- MgSiO3 (space group Cm): r2SCAN smallest first-neighbour distance of silicon 1.601 angstrom, maximum first-shell bond length around silicon 1.839 angstrom
- monoclinic palladium nickel silicide (PdNi3Si4) (space group Pm): LDA smallest first-neighbour distance of silicon 2.218 angstrom, maximum first-shell bond length around silicon 2.748 angstrom
- monoclinic LuScSi2O7 (space group C2): PBEsol smallest first-neighbour distance of silicon 1.632 angstrom, maximum first-shell bond length around silicon 1.639 angstrom
- monoclinic Ge3Si5C4 (space group Pm): r2SCAN smallest first-neighbour distance of silicon 1.840 angstrom, maximum first-shell bond length around silicon 2.475 angstrom
- Si5GeN8 (space group Pm): PBE smallest first-neighbour distance of silicon 1.725 angstrom, maximum first-shell bond length around silicon 1.767 angstrom
- thortveitite-type Y2Si2O7: PBEsol smallest first-neighbour distance of silicon 1.631 angstrom, maximum first-shell bond length around silicon 1.642 angstrom
- Si3Ge5 (space group Cm): r2SCAN smallest first-neighbour distance of silicon 2.381 angstrom, maximum first-shell bond length around silicon 2.423 angstrom
- monoclinic niobium tungsten silicide (NbWSi4) (space group C2/m): PBE smallest first-neighbour distance of silicon 2.645 angstrom, maximum first-shell bond length around silicon 2.703 angstrom
- monoclinic cobalt nickel silicide (Co3NiSi8) (space group C2/m): PBEsol smallest first-neighbour distance of silicon 2.286 angstrom, maximum first-shell bond length around silicon 2.336 angstrom
- monoclinic zirconium titanium silicide (ZrTiSi4) (space group C2/m): r2SCAN smallest first-neighbour distance of silicon 2.333 angstrom, maximum first-shell bond length around silicon 2.897 angstrom
- monoclinic Si4CSn3 (space group Pm): r2SCAN smallest first-neighbour distance of silicon 1.905 angstrom, maximum first-shell bond length around silicon 2.714 angstrom
- HfZrTi2Si8 (space group Cm): PBE smallest first-neighbour distance of silicon 2.408 angstrom, maximum first-shell bond length around silicon 3.127 angstrom
- monoclinic zirconium tungsten titanium silicide (ZrW4Ti3Si8) (space group Pm): PBE smallest first-neighbour distance of silicon 2.486 angstrom, maximum first-shell bond length around silicon 3.043 angstrom
- monoclinic Sn2Ge3SiN8 (space group C2/m): PBEsol smallest first-neighbour distance of silicon 1.932 angstrom, maximum first-shell bond length around silicon 1.981 angstrom
- monoclinic SnZnSi2O6 (space group C2/c): r2SCAN smallest first-neighbour distance of silicon 1.612 angstrom, maximum first-shell bond length around silicon 1.640 angstrom
- monoclinic GeSi2N4 (space group Pm): PBE smallest first-neighbour distance of silicon 1.727 angstrom, maximum first-shell bond length around silicon 1.784 angstrom